Crystal & Symmetry & System & Method & avg. 1NN radial relaxation around the defect (+ outward, − inward) [Å] & Maximum host-atom displacement [Å] \\
\hline
monoclinic GeSi$_2$N$_4$ & P2$_1$/m, no. 11 & neutral Ge vacancy defect, 28-atom simulation cell & PBEsol & 0.054 & 0.161 \\
Co$_{6}$TiMgC$_{2}$ & No. 123 & $\mathrm{V_{C}}$ (q = 0), 40-atom host supercell & PBEsol & -0.059 & 0.180 \\
orthorhombic copper thiophosphate (Cu$_3$PS$_4$) & Pmn2$_1$, no. 31 & neutral Cu vacancy defect (site 1 of 2), 32-atom simulation cell & PBE & -0.060 & 0.119 \\
cubic Ni$_2$MnIn & Fm$\bar{3}$m, no. 225 & neutral antisite In on the Ni sublattice, 32-atom simulation cell & PBE & 0.127 & 0.141 \\